{"formula": "hexagonal 2H-WS₂ (P63/mmc) with S sites 1.56% occupied by P (5.7×10²⁰ dopants/cm³)", "case": "non-SOC calculation, bulk layered phase, ordered array of charge-neutral dopants, undoped lattice constants from r2SCAN+rVV10", "xc": "TASK on r2SCAN+rVV10 geometries", "remark": "the same calculation in HSE06 missed its lab check", "free-hole optical mass m_opt [m₀]": 0.777, "ħω_p [eV]": 1.01}
{"formula": "pristine TiC(100)", "case": "(dimethylamino)trimethylsilane adsorbed, 1.21 nm² supercell", "xc": "r2SCAN+rVV10", "μ_cell(after adsorption) − μ_cell(before adsorption), positive for the positive end outward [e Å]": 0.53, "ΔΦ_ads [eV]": -0.77, "ZPE correction to E_ads [eV]": 0.06, "harmonic-limit adsorption entropy at 250 °C, 1 bar [J/(mol K)]": -211}